PBEsol gives wurtzite AlN with In on 33.3% of the cation sites ((0001) film at +1% biaxial strain, one quasi-random Al32In16N48 cell, single domain) (remark: the same calculation in r2SCAN+rVV10 missed its lab check) an effective d33 of a film clamped by its substrate, along the film normal of 5.04 pm/V.
r²SCAN gives zinc- and hafnium-codoped wurtzite AlN, with 8.33% and 8.33% of cation sites occupied, respectively ((0001) film, 0% biaxial strain, one Al40Zn4Hf4N48 SQS, single-domain) (remark: the same calculation in r2SCAN+rVV10 missed its lab check) an effective d33 of a film clamped by its substrate, along the film normal of 5.25 pm/V.
PBEsol gives polar orthorhombic (Pca21) HfO2 with Sc on 12.5% of the cation sites and compensating vacancies on 3.12% of the O sites ((111) film at -2% biaxial strain, one quasi-random Hf28Sc4O62 cell, single domain, axis 1 the long one and 3 along the polarization as counted from fluorite) (remark: not checked against measurements) an effective d33 of a film clamped by its substrate, along the film normal of -3.56 pm/V.
r²SCAN gives magnesium- and hafnium-codoped wurtzite AlN, with 8.33% and 8.33% of cation sites occupied, respectively ((0001) film, +2% biaxial strain, one Al40Mg4Hf4N48 SQS, single-domain) (remark: the same calculation in r2SCAN+rVV10 missed its lab check) an effective d33 of a film clamped by its substrate, along the film normal of 9.53 pm/V.
PBEsol gives polar orthorhombic HfO2 (space group Pca2₁) ((011) film, equibiaxial strain -3%, single domain, long axis labelled 1, polarization axis labelled 3 with its sense taken from the fluorite parent) (remark: not checked against measurements) an effective d33 of a film clamped by its substrate, along the film normal of -0.09 pm/V.
PBEsol gives Lu-doped wurtzite AlN with Lu on 8.33% of cation sites ((0001) film, -3% biaxial strain, one Al44Lu4N48 SQS, single-domain) (remark: the same calculation in r2SCAN+rVV10 missed its lab check) an effective d33 of a film clamped by its substrate, along the film normal of 2.93 pm/V.
r²SCAN gives GaN in the wurtzite structure (film orientation (0001), biaxial strain -3%, domain state: single) (remark: not checked against measurements) an effective d33 of a film clamped by its substrate, along the film normal of 0.93 pm/V.
r²SCAN gives wurtzite AlN with Si on 6.25% of the cation sites and compensating vacancies on 2.08% of the cation sites ((0001) film at +3% biaxial strain, one quasi-random Al44Si3N48 cell, single domain) (remark: the same calculation in r2SCAN+rVV10 missed its lab check) an effective d33 of a film clamped by its substrate, along the film normal of 7.23 pm/V.
PBEsol predicts that Gd-doped wurtzite AlN with Gd on 8.33% of cation sites ((0001) film, +3% biaxial strain, one Al44Gd4N48 SQS, single-domain) (remark: the same calculation in r2SCAN+rVV10 missed its lab check) has an effective d33 of a film clamped by its substrate, along the film normal of 10.25 pm/V.
LDA predicts that polar Pca2₁ Hf0.5Zr0.5O2 containing Mg on 3.12% of cation sites together with compensating O-site vacancies on 1.56% of O sites (coherently strained (111) film, -1% biaxial, disorder represented by one Zr16Hf15MgO63 quasirandom cell, single ferroelectric domain, 1-axis long, 3-axis parallel to the fluorite-referenced polarization) (remark: not checked against measurements) has an effective d33 of a film clamped by its substrate, along the film normal of -2.05 pm/V.
PBEsol gives calcium- and hafnium-codoped wurtzite AlN, with 16.7% and 16.7% of cation sites occupied, respectively ((0001) film, +1% biaxial strain, one Al32Ca8Hf8N48 SQS, single-domain) (remark: the same calculation in r2SCAN+rVV10 missed its lab check) an effective d33 of a film clamped by its substrate, along the film normal of 11.33 pm/V.
PBEsol predicts that polar Pca2₁ ZrO2 containing Ba on 3.12% of cation sites together with compensating O-site vacancies on 1.56% of O sites (coherently strained (111) film, -3% biaxial, disorder represented by one Zr31BaO63 quasirandom cell, single ferroelectric domain, 1-axis long, 3-axis parallel to the fluorite-referenced polarization) (remark: not checked against measurements) has an effective d33 of a film clamped by its substrate, along the film normal of -5.72 pm/V.
LDA predicts that polar Pca2₁ Hf0.5Zr0.5O2 containing Ca on 3.12% of cation sites together with compensating O-site vacancies on 1.56% of O sites (coherently strained (001) film, -3% biaxial, disorder represented by one Zr16Hf15CaO63 quasirandom cell, single ferroelectric domain, 1-axis long, 3-axis parallel to the fluorite-referenced polarization) (remark: not checked against measurements; functionals disagree widely) has an effective d33 of a film clamped by its substrate, along the film normal of -1.52 pm/V.
PBEsol predicts that zinc- and titanium-codoped wurtzite GaN, with 8.33% and 8.33% of cation sites occupied, respectively ((0001) film, +2% biaxial strain, one Ga40Zn4Ti4N48 SQS, single-domain) (remark: the same calculation in r2SCAN+rVV10 missed its lab check) has an effective d33 of a film clamped by its substrate, along the film normal of 4.06 pm/V.
LDA predicts that polar Pca2₁ Hf0.5Zr0.5O2 containing Gd on 6.25% of cation sites together with compensating O-site vacancies on 1.56% of O sites (coherently strained (001) film, -1% biaxial, disorder represented by one Hf15Zr15Gd2O63 quasirandom cell, single ferroelectric domain, 1-axis long, 3-axis parallel to the fluorite-referenced polarization) (remark: not checked against measurements) has an effective d33 of a film clamped by its substrate, along the film normal of -3.64 pm/V.
PBEsol predicts that Ga-doped wurtzite Al0.67Sc0.33N with Ga on 16.7% of cation sites ((0001) film, +3% biaxial strain, one Al24Sc16Ga8N48 SQS, single-domain) (remark: the same calculation in r2SCAN+rVV10 missed its lab check) has an effective d33 of a film clamped by its substrate, along the film normal of 27.23 pm/V.